Calculated properties

transition-state theory on optB88-vdW//r2SCAN+rVV10 (no better than guessing on published processes) gives the initial uptake of Hf(NO3)4 after the inhibitor bis(dimethylamino)dimethylsilane (100 Pa; a full layer wherever it stays) on bare W(110) as against amorphous SiO₂ with 4.1 × 10¹⁴ OH/cm² (partial pressure of the precursor: 10 Pa) (remark: r2SCAN+rVV10 missed its lab check on sticking probabilities; first steps on ideal surfaces, not a film's selectivity; one patch of a glass that a learned potential made; the slab has a lower form; this approach missed its lab check on selectivity; uptake on SiO2 is rough; uptake on W(110) may be too high) a decadic logarithm of the uptake rate ratio r(W(110))/r(SiO₂) at 150 °C of 8.1, a decadic logarithm of the uptake rate ratio r(W(110))/r(SiO₂) at 250 °C of 7.6 and a decadic logarithm of the uptake rate ratio r(W(110))/r(SiO₂) at 350 °C of 7.3.